Computed values

vanadium manganese cobalt phosphide (V2MnCoP2) (space group #160) by PBE+U => direction-averaged hole mass mh (harmonic mean) 0.726 m_0
Pt2Se3Te (space group #156), -2.4% biaxial strain in the (0001) plane by LDA => density of states within about 0.2 eV of the Fermi energy 0.548 states/eV per atom